Computed values

silica (Cc)
functional: DD-RSH-CAM
calculated band gap: 10.89 eV
lab value: SiO2 (amorphous, fused silica): band gap = 8.7 eV

Mn4Al (I4/m)
functional: PBEsol
calculated band gap: 0.00 eV

CH5NSe2 (Pc), at 4 GPa
functional: MS0
calculated band gap: 1.03 eV

ZnBi2Se4 (R3m)
functional: r2SCAN0
calculated band gap: 1.43 eV

Al2PbZrO6 (R3)
functional: HSE06
calculated band gap: 4.33 eV

BaMgCu2P2 (P-3m1), -1.5% equibiaxial strain in (10-10)
functional: HSE06
calculated band gap: 0.00 eV

Cs2PtSb2 (Cmcm)
functional: LC-ωPBE
calculated band gap: 5.32 eV

Al7P6Sb (Cm), uniaxially strained by +0.75% along [010]
functional: DSH
calculated band gap: 1.42 eV

ZnAl4As4S (R3m)
functional: M05
calculated band gap: 3.10 eV

VSnNbS6 (Cm)
functional: PBEsol+DMFT
calculated band gap: 0.00 eV

Ta2Sn3Te10 (P-3m1), +1% equibiaxial strain in (0001)
functional: HSE06+D3(BJ)
calculated band gap: 0.00 eV

ZrGeO4 (I41/a), -1.5% biaxial strain in the (001) plane
functional: TM
calculated band gap: 4.24 eV

CsKIn2F6 (R3), +1.6% equibiaxial strain in (10-10)
functional: HSE06
calculated band gap: 4.11 eV

Ta3Al4 (I4/mmm), cell parameters taken from Mo3Al4
functional: MS0
calculated band gap: 0.00 eV

PtBr2I2 (Cmmm)
functional: rev-vdW-DF2
remark: doubtful: the gap is so narrow that the bands may be crossed or inverted
calculated band gap: 0.09 eV

ScTiMn4 (F-43m), spins parallel
functional: MS-PBEl
calculated band gap: 0.00 eV